Simulation summary

formula & symmetry & functional & formation energy from the elements [eV per atom] \\
\hline
Ti2VO5 & #15 & HSE06 hybrid DFT & -3.05 \\